Calculated properties

| crystal | space group | system | functional | remark | ionization energy [eV] | measured |
|---|---|---|---|---|---|---|
| geikielite (magnesium titanate) | - | (0001) face, slab thickness = 13.9 Å | DFT-LDA | - | 6.01 | - |
| gallium oxide | - | (100) surface slab, approximately 12 Å thick, with Al on the outermost Ga sites | r2SCAN meta-GGA | - | 7.02 | - |
| rhombohedral In2SeS | R3m, No. 160 | two-dimensional (2D) nanosheet, 4 monolayers | HSE06@PBE | doubtful | 5.68 | - |
| GaAlNP | P3m1 | (11-20) surface, 7.0 Å film | DFT-LDA | - | 5.53 | - |
| 6H-cadmium iodide | P-3m1, No. 164 | two-dimensional (2D) nanosheet, 4 monolayers | vdW-DF | - | 6.56 | - |
| Al2NP | P3m1 | (11-20) surface, 7.0 Å film | r2SCAN meta-GGA | - | 5.54 | - |
| SnSiO4 | Pmn21 | (100) surface, 4.4 Å film | DFT (PBEsol) | - | 6.88 | - |
| InGaSbAs | R3m | (11-20) surface, 6.6 Å film | DFT (PBE) | - | 4.78 | - |
| monoclinic SnPtS2Se2 | Pm, No. 6 | two-dimensional (2D) nanosheet, 3 monolayers | DFT (PBE) | doubtful | 4.96 | - |
| CaH2O2 | P-3m1 | sheet, 2 layers | r2SCAN+D3(BJ) | - | 5.12 | - |
| rhombohedral InAlAsBi(11-20) slab | R3m, No. 160 | slab thickness = 20.1 Å | DFT (PBE) | - | 4.50 | - |
| cubic SnGe(110) slab | F-43m, No. 216 | 6.6 Å thick hydrogen-passivated film | r2SCAN meta-GGA | - | 4.82 | - |
| Zn3STe2 | I-4m2 | (100) surface, 6.3 Å film | DFT-LDA | - | 5.23 | - |
| trigonal Mg2STe(11-20) slab | P3m1, No. 156 | slab thickness = 8.6 Å | DFT-LDA | - | 5.87 | - |
| hexagonal NaBaP(10-10) slab | P-62m, No. 189 | slab thickness = 20.4 Å | HSE06@PBE | - | 2.76 | - |
| α-cristobalite silica(100) slab | - | slab thickness = 7.5 Å | r2SCAN meta-GGA | - | 8.26 | SiO2 (amorphous): ionisation energy = 9.4 eV |
| trigonal HfSSe | P3m1, No. 156 | two-dimensional (2D) nanosheet, 1 layer thick | HSE06@PBE | - | 6.20 | - |
| MgIn2Se4 | R-3m | sheet, 1 layer | vdW-DF-cx | - | 5.25 | - |
| K6Cl5Br | P2/m | (110) surface, 3.9 Å film | DFT (PBE) | - | 5.53 | - |
| monoclinic WMoS4 | Pm, No. 6 | two-dimensional (2D) nanosheet, 1 layer thick | HSE06@PBE | - | 5.99 | - |
| SnSe2 | - | sheet | rev-vdW-DF2 | - | 6.32 | - |
| hexagonal CaIn2P2(11-20) slab | P6_3/mmc, No. 194 | slab thickness = 8.0 Å | PW91 | - | 3.96 | - |
| tetragonal lithium manganese phosphate(100) slab | I-4, No. 82 | slab thickness = 4.8 Å | DFT-LDA | - | 4.82 | - |
| wurtzite ZnS | P63mc | (10-10) surface, 13.3 Å film | DFT (PBEsol) | - | 6.04 | ZnS (phase not stated): ionisation energy = 7.5 eV (photothreshold) |